{"compound": "LaCaAlTiO6", "space_group": "F-43m", "method": "HSE06", "calculated smallest direct gap [eV]": 4.505}